Simulation summary

| formula | space group | system | theory | result |
|---|---|---|---|---|
| Sr₃CaZn₄ | P4/mmm, No. 123 | hafnium on the calcium site (Hf_{Ca}), sublattice concentration 1/4 | DFT-HSE06 | density of states within about 0.4 eV of the Fermi level 0.595 states/eV per atom |
| Sc₄PdAu₂Ga | R3̄m, No. 166 | zinc on the gallium site (Zn_{Ga}), sublattice concentration 1/4 | DFT-r2SCAN | density of states within about 0.4 eV of the Fermi level 0.650 states/eV per atom |
| GeBiTe₃ | P1̄, No. 2 | arsenic on the germanium site (As_{Ge}), sublattice concentration 1/6 | DFT-HSE06 | calculated gap between filled and empty levels 0.000 eV |
| Ge₈SSe₂Te₅ | Pm, No. 6 | - | DFT-PBEsol | calculated widest gap near the Fermi level 0.290 eV; calculated gap between filled and empty levels 0.290 eV |